Computed values

Compound	Symmetry	Theory	Result
sodium iridate (Na2IrO3)	C2/m, No. 12	vdW-DF3-opt2	cell volume per atom 11.3 A^3/atom
CdCuO6Se2	P21/c, No. 14	r²SCAN+rVV10	cohesive energy 3.79 eV per atom